DFT results

Q: What does RPBE on r2SCAN geometries give for H interstitial at the (111) ISF in rhodium (Fm-3m) (remark: not checked against measurements)?
A: The ΔE_seg, most favourable site in the fault, negative values favouring segregation is 0.020 eV.

Task: estimate the RPBE on r2SCAN+rVV10 geometries result for one Ru atom on suspended single-layer 1H-WS2 containing one W vacancy (remark: the same calculation in r2SCAN+rVV10 missed its lab check).
Answer: E_b at the lowest-energy site, relative to the free atom (positive = bound) 9.29 eV, penetration transition-state energy vs. free atom -4.51 eV, energy at the most stable site relative to an adatom on the pristine sheet -7.36 eV and energy difference between the penetration transition state and an adatom on the pristine sheet, positive if the transition state is higher -2.58 eV

Task: estimate the r2SCAN-D4//ωB97X-D3(BJ) result for the gas-phase dissociation Ta(NtBu)F → TaF + NtBu (remark: not checked against measurements).
Answer: bond dissociation energy D_0 6.09 eV

Task: estimate the LAK on r2SCAN geometries result for an O atom (bonded to 3 In and 1 Ga; 2.69 Å from the defect) at interstitial H (charge -1; as H on metal; nearest metals In at 1.8 Å, In at 2.2 Å, In at 2.5 Å, In at 3.0 Å and In at 3.2 Å) in amorphous In-Ga-O with In:Ga = 2:1 (remark: such values missed their lab check; a learned potential made the glass; usually not the lowest form at this charge; includes a lasting rearrangement of the glass).
Answer: electric quadrupole coupling constant C_Q of the O-17 nucleus -2.32 MHz

Task: estimate the DFT-r2SCAN result for ZrO2:(Al,Ta) in the polar Pca2₁ phase, on 6.25% and 6.25% of cation sites respectively (cell and ions relaxed to zero stress, single Zr28Al2Ta2O64 SQS cell) (remark: not checked against measurements).
Answer: average high-frequency dielectric constant ε_∞ 4.97

Q: What does B3LYP-D4/C-PCM give for the aqueous cleavage of the Si-O bond of Si(OH)2-O in the ring Si(OH)2O(SiH2O)3 (a cluster model of SiO2) by H3PO4 (3 additional explicit H₂O, etchant at 1 mol L⁻¹, associative reaction path) (remark: this method missed its lab check)?
A: The increase in Gibbs energy at 25 °C across the pair of points setting the barrier in ωB97M-V is 72.7 kJ mol⁻¹.

Task: estimate the HSE06 on r2SCAN geometries result for an O atom (bonded to 3 In and 1 Zn at 2.00 to 2.33 Å) in amorphous InGaZnO_x (In/Ga/Zn molar ratio 3/1/2) (melt-quench model no. 3, without defects) (remark: such values missed their lab check; a learned potential made the glass).
Answer: electric quadrupole coupling constant C_Q of the O-17 nucleus -2.25 MHz

Q: What does DFT-PBEsol give for wurtzite Ga0.75Sc0.25N with compensating vacancies on 2.08% of the cation sites and compensating vacancies on 2.08% of the N sites (stress-free, one quasi-random Ga35Sc12N47 cell, uniform polarization reversal through the layered hexagonal structure) (remark: the same calculation in r2SCAN+rVV10 missed its lab check; real films switch at far lower fields)?
A: The theoretical intrinsic coercivity from the steepest slope of the polarization-reversal path, forward is 25.2 MV/cm and the ideal coercive field from the steepest point of the switching energy profile, backward is 22.8 MV/cm.

Q: What does r2SCAN+rVV10 give for a 4-atom Ag cluster on Al(111) (lowest heaped or upright form)?
A: The shortest Ag-Ag bond length in the cluster is 2.73 angstrom, the shortest distance to a surface Al atom is 2.59 angstrom, the cluster net spin magnetic moment from Hirshfeld analysis is 0.0 μB and the energy to detach the cluster from the support with its shape held frozen (positive if bound) is 6.12 eV.

Q: What does harmonic transition-state theory on RPBE//rev-vdW-DF2 give for the dissociation of adsorbed Al(N(CH3)2)Br into adsorbed AlBr and N(CH3)2 on Al-terminated Al3Ti(110)?
A: The log10 of the forward rate constant in s⁻¹ at 200 °C is 3.9, the log10 of the forward rate constant in s⁻¹ at 300 °C is 5.5, the log10 of the forward rate constant in s⁻¹ at 400 °C is 6.7 and the log10 of the backward rate constant in site⁻¹ s⁻¹ at 300 °C and unit coverages is 8.4.

Task: estimate the DFT-r2SCAN result for an In atom (bonded to 5 O; 3.52 Å from the defect) at an O vacancy (charge +2; the missing O was bonded to 3 In and 1 Zn; nearest metals In at 2.5 Å, In at 2.5 Å, In at 2.6 Å, Zn at 2.7 Å and In at 3.3 Å) in amorphous InGaZnO_x (In/Ga/Zn molar ratio 10/1/1) (remark: such values missed their lab check, which had only other elements; a learned potential made the glass).
Answer: C_Q (e²qQ/h) of ¹¹⁵In -128 MHz and electric-field-gradient (EFG) asymmetry η 0.61

Task: estimate the DD-r2SCAN result for a gallium interstitial (Ga(i)) in IGZO (P2/m) (cation-ordered cell, M = 0 μB at charge +3, M = 1 μB at charge +2, metastable structure in charge state +3) (remark: the same atoms are lower as another defect; one charge is never the lowest (negative U); such barriers missed their lab check, and real ones can be far lower).
Answer: E_b,p (classical, CC diagram, q = +2 before capture) 1.02 eV

Q: What does r2SCAN + Boltzmann transport with a constant mean free path give for Pt1 Zr1 (Cmcm) (geometry optimized at the r²SCAN level, axis convention a < c < b) (remark: not checked against measurements; the lattice has imaginary phonons at 295 K in one or more functionals)?
A: The transverse ordinary magnetoresistance Δρ/ρ_0 (three-axis mean, B × mean free path = 100 T·nm) is 1.8 %, the transverse ordinary magnetoresistance Δρ/ρ_0 (three-axis mean, B × mean free path = 1000 T·nm) is 38 %, the orbital contribution to the longitudinal magnetoresistance at Bλ = 100 T nm, averaged over x, y and z is 0.75 % and the orbital contribution to the longitudinal magnetoresistance at Bλ = 1000 T nm, averaged over x, y and z is 14 %.

Task: estimate the HSE06 ΔSCF on r2SCAN+rVV10 geometries result for a Sn atom (in C4H14N3Sn; bonded to 3 N, and to O of the surface) of the adsorbed product of the step O-Sn(NMe2)3* + NH3 → O-Sn(NH2)(NMe2)2* + HNMe2 (earlier: Sn(NMe2)4 binds at O-H and loses NMe2 as HNMe2) on OH-terminated α-cristobalite SiO2(101) bearing 4.9 single Si–OH groups per square nanometer (surface coverage 0.61 nm⁻²) (remark: not checked against measurements; the product may have lower forms).
Answer: core-level Sn 3d5/2 binding-energy shift (relative to Sn bonded to 4 N in gaseous Sn(NMe2)4) 1.25 eV

Q: What does ωB97X-D3(BJ) give for gaseous MoCl4(OtBu)⁻ (triplet, anion of: (tert-butoxo)tetrachloromolybdenum)?
A: The min. Mo-Cl distance (centre to ligand) is 2.297 angstrom, the maximum Mo–Cl distance (central atom to ligand) is 2.418 angstrom, the Mo–O distance is 1.839 angstrom, the smallest ∠(Cl–Mo–Cl) is 88 degrees, the maximum Cl-Mo-Cl angle is 174 degrees and the min ∠Cl-Mo-O is 90 degrees.

Task: estimate the PBEsol (partly with r2SCAN force constants) + T-matrix and Boltzmann transport result for an arsenic dopant on an oxygen site (AsO) in β-gallium oxide (O site (CN = 3, 2 tetrahedral Ga neighbors), Q = -1, As off-site after relaxation, w/o free-carrier scattering, defect conc. 1E20/cm3, directional avg.) (remark: the same calculation in r2SCAN missed its lab check on dopants that give free carriers; the defect's scattering is probably a little low; probably a little high, from the phonon mesh).
Answer: relative decrease in lattice thermal conductivity κ_L at 300 K 25 % and Δ(1/κ) at 300 K 20 m K/kW

Task: estimate the ωB97M-V//ωB97X-D3(BJ) result for the gas-phase dissociation SnMe3(NHMe)⁻ → SnMe2(NHMe)⁻ + CH3 (remark: not checked against measurements; the ion is at best metastable).
Answer: 0 K dissociation energy 0.63 eV

Q: What does DFT-PBEsol give for the Σ5 (001) twist grain boundary in diamond-cubic C (remark: from thin grains and few k-points, so it can be tenths of an eV off)?
A: The highest filled level measured from the bulk valence band maximum is -0.38 eV and the lowest unoccupied level relative to the bulk CBM is -0.54 eV.

Task: estimate the r2SCAN+rVV10 result for TiO2 in the rutile structure ((101) film strained 25% of the way to the lattice of SnO2, space group P1, the ideal rutile cell's axes) (remark: this method missed its lab check; its symmetry isn't settled; r2SCAN+rVV10 missed a lab check of how strain shifts anatase's soft mode; undoped rutile TiO2 comes out much too soft).
Answer: frequency of the a-polarised soft phonon 86 cm-1, soft-mode frequency ω_s in the b direction 78 cm-1, soft-mode wavenumber along c 86 cm-1, proportion of the ionic dielectric response along a arising from the soft phonon 0.46, Δε_soft/ε_ion along b 0.12 and relative weight of the soft mode in the phonon part of the permittivity (E ∥ c) 0.61

Task: estimate the rev-vdW-DF2 result for the reaction SiH3F* → SiH3* + F* on Ru/Si-terminated CsCl-type RuSi(110) (remark: not checked against measurements).
Answer: reaction energy with each species adsorbed separately 0.62 eV

Q: What does r2SCAN+rVV10 give for HfF4 adsorbed on Si0.5Ge0.5(100)-(2×1), with one H on each dimer atom (coverage 0.82 per nm², intact) (remark: one random arrangement of the alloy)?
A: The Q_Bader(adsorbate), net is -0.10 e and the adsorption-induced vacuum level shift is 0.47 eV.

Task: estimate the r2SCAN+rVV10 result for Nd-doped polar orthorhombic Hf0.5Zr0.5O2 (Pca2₁) with Nd on 12.5% of cation sites and charge-compensating vacancies on 3.12% of O sites (cell and ions relaxed to zero stress, single Hf14Zr14Nd4O62 SQS cell).
Answer: mean Nd charge state from Bader partitioning, positive for electron loss 2.21 e, mean Hf charge state from Bader partitioning, positive for electron loss 2.72 e, mean Zr charge state from Bader partitioning, positive for electron loss 2.68 e and mean O charge state from Bader partitioning, positive for electron loss -1.36 e

Q: What does LAK on r2SCAN geometries give for an O atom (bonded to 1 In, 1 Ga and 1 Zn; 3.14 Å from the defect) at an O vacancy (charge 0; the missing O was bonded to 1 In, 1 Ga and 1 Zn; nearest metals Ga at 1.4 Å, Zn at 1.6 Å, In at 2.4 Å, Ga at 3.1 Å and In at 3.4 Å) in amorphous InGaZnO_x (In/Ga/Zn molar ratio 1/3/2) (remark: such values missed their lab check; a learned potential made the glass)?
A: The electric quadrupole coupling constant C_Q of the O-17 nucleus is 5.09 MHz.

Task: estimate the RPBE on rescaled r2SCAN geometries result for a suspended (110)-oriented film, 0.27 nm in thickness, of iridium (Fm-3m) (conduction along [1-10] at 300 K, 2 atomic planes thick) (remark: not checked against measurements).
Answer: ballistic conductance per width G/W at -0.2 eV relative to the Fermi level 5.96 G₀/nm, ballistic conductance per width G/W at -0.1 eV relative to the Fermi level 6.13 G₀/nm, ballistic conductance per width G/W at +0.1 eV relative to the Fermi level 6.81 G₀/nm and ballistic conductance per width G/W at +0.2 eV relative to the Fermi level 7.11 G₀/nm

Task: estimate the one-shot HSE06 on r2SCAN+rVV10 orbitals and geometries result for a free-standing (001) film of 6 cation layers cut from polar orthorhombic (Pca21) ZrO2 (polar axis c, with 2 × (O replaced by 2 F) on each face per 27 Å² cell, faces named by its polarization as cut) (remark: not checked against measurements; the film left that phase as it relaxed, and what it became depends on the search; rough, as the bare film leaves this phase).
Answer: formation energy of the F-substituted slab from the clean slab and HF with loss of H2O, per O replaced by 2 F (negative if favourable) -2.496 eV

Q: What does r2SCAN+rVV10//rev-vdW-DF2 give for the reaction cyclo[BBB]* → BBB* on Ru(0001) (remark: not checked against measurements)?
A: The reaction energy with each species adsorbed separately is -0.93 eV.

Q: What does HSE06 on r2SCAN geometries give for an O atom (bonded to 1 Ga and 2 Zn; 3.77 Å from the defect) at an O vacancy (charge 0; the missing O was bonded to 1 Ga and 3 Zn; nearest metals Ga at 1.6 Å, Zn at 1.8 Å, Zn at 2.5 Å, Zn at 2.7 Å and Ga at 3.6 Å) in amorphous Ga-Zn-O with Ga:Zn = 1:1 (remark: such values missed their lab check; a learned potential made the glass)?
A: The electric quadrupole coupling constant C_Q of the O-17 nucleus is 5.41 MHz.

Q: What does ωB97M-V//ωB97X-D3(BJ) give for the gas-phase dissociation CrCp⁻ → Cr + Cp⁻ (remark: not checked against measurements)?
A: The 0 K dissociation energy is 1.52 eV.

Q: What does PBE0-D3(BJ)//ωB97X-D3(BJ) give for the electron-attachment-induced cleavage of vapor-phase SbBr3 into neutral SbBr2 and the atomic bromine anion (remark: not checked against measurements)?
A: The thermochemical reaction threshold ΔE(0 K) is -0.49 eV.

Task: estimate the r2SCAN+rVV10 result for a top Zr atom (originally bonded to already come out onto the surface, 6.4 Å from its site, and has 6 F) carrying 3 CH3 (the surface has 3 F fewer) on F-terminated m-ZrO2(-111) (18.0 F nm⁻²) (rebuilt surface structure, A_cell = 1.33 nm²) (remark: the surface has many rebuilt forms, and lower ones may exist; the surface is metastable, as it has a lower form).
Answer: Bader charge of the Zr atom 2.36 e, total net charge on the ligands (Bader) -1.50 e, outward displacement Δz of the zirconium atom -0.12 angstrom, shortest zirconium–surface bond length 2.27 angstrom and CN of Zr to the surface (remaining bonds, excluding ligands) 3

Task: estimate the scalar-relativistic r2SCAN result for a free pair of neutral chromium and cobalt atoms (lowest-energy electronic state found).
Answer: ε_HOMO(R = 0.5 Å) -4.14 eV, ε_HOMO(R = 0.6 Å) -4.32 eV, ε_HOMO(R = 0.7 Å) -4.18 eV, ε_HOMO(R = 0.8 Å) -3.16 eV, ε_HOMO(R = 0.9 Å) -3.40 eV and ε_HOMO(R = 1 Å) -3.40 eV

Task: estimate the DFT-r2SCAN result for magnesium- and silicon-codoped wurtzite Al0.75Sc0.25N, with 8.33% and 8.33% of cation sites occupied, respectively (cell and ions relaxed to zero stress, single Al28Sc12Si4Mg4N48 SQS cell).
Answer: static relative permittivity ε_r normal to c at constant strain 9.28 and ε_∥(0) for E ∥ c at fixed strain 12.63